Computed values

1. V$_2$TaCrNb$_2$C$_6$ in C2, #5: DFT-LDA (remark: not the ground state; doubtful: it includes the strain energy of another functional's geometry) formation energy -0.41 eV/atom
2. YScGa in P4/nmm, #129: DFT-LDA formation energy -0.51 eV/atom
3. CaCo$_3$SnGe in P$\bar{6}$m2, #187: HSE06 hybrid DFT formation energy 0.14 eV/atom
4. Zr$_3$CuPd$_2$Al$_3$ in P$\bar{6}$2m, #189: HSE06 hybrid DFT (remark: doubtful: it includes the strain energy of another functional's geometry) formation energy -0.73 eV/atom
5. TaNbSi in Fmmm, #69: SevenNet-l3i5 (machine-learned potential) formation energy -0.57 eV/atom
6. Hf$_3$ZrC$_4$ in I4/mmm, #139: r2SCAN meta-GGA formation energy -1.12 eV/atom
7. Y$_2$RuP in Amm2, #38: r2SCAN meta-GGA formation energy -1.01 eV/atom
8. NbNiAg in P6$_3$/mmc, #194: r2SCAN-L formation energy 0.16 eV/atom
9. Lu$_2$InGaN$_4$ in Amm2, #38: DFT (PBEsol) formation energy -0.88 eV/atom
10. RbLiCd$_3$O$_4$ in Cm, #8: HSE06 hybrid DFT formation energy -1.21 eV/atom
11. BaPdS2O6 in C2/c: DFT-LDA (remark: doubtful: it includes the strain energy of another functional's geometry) formation energy -1.77 eV/atom
12. CdNbNi$_2$ in P4/mmm, #123: r2SCAN+rVV10 formation energy -0.05 eV/atom
13. TaZrCrRu in P4mm, #99: LAK (remark: doubtful: it includes the strain energy of another functional's geometry) formation energy -0.20 eV/atom
14. AuRhSe$_2$ in R$\bar{3}$m, #166: N12 formation energy -0.25 eV/atom
15. TaTi$_2$W$_3$ in P4/mmm, #123: HSE06 hybrid DFT formation energy 0.12 eV/atom
16. AuAlSeS in P$\bar{1}$, #2: r2SCAN+rVV10 (remark: doubtful: it includes the strain energy of another functional's geometry) formation energy -0.72 eV/atom